Calculated properties

With N12, we obtain for a neutral Pd-on-Fe antisite (site 1 of 4) in Fe15Pd (Pm-3m) (32-atom cell, Fe-rich) (remark: doubtful: it includes the strain energy of another functional's geometry) a formation enthalpy of -0.46 eV.
With r2SCAN+SOC, we obtain for a neutral Ta vacancy (14-fold site) in TiTa (P4/mmm) (32-atom cell) a mean density of states in a window of roughly ±0.4 eV centred on EF of 1.425 states/eV per atom.
Calculations on the (001) surface plane of lead telluride PbTe2 (#58) (7.1 Å film) with SCAN yield a workfunction of 4.52 eV.
With HSE06 hybrid DFT, we obtain for Li substituting for vanadium (Li_{V}) in corundum-type V2O3 (1 in 16) a substitution energy E_sub of 2.41 eV.
Calculations on a Si2GeSn(100) slab (#10) (20.0 Å film, hydrogen-capped) with HISS+SOC yield a computed direct band gap of 0.799 eV.
Calculations on CuH6N2Br (#15) with HSE06+D3(BJ) yield a computed widest band gap in the vicinity of the Fermi level of 3.534 eV and a computed occupied-unoccupied gap of 3.534 eV.
Calculations on Mg substituting for Au (MgAu) in Nb-Au compound NbAu2 (#191) (1 in 18) with PET-OMat-S (machine-learned potential) yield a substitution energy E_sub of -0.13 eV.
With HSE06 hybrid DFT, we obtain for a neutral La-on-Pd antisite (site 1 of 3) in La2Pd4Zn3In (P-4m2) (30-atom cell) a mean density of states in a window of roughly ±0.4 eV centred on EF of 0.535 states/eV per atom.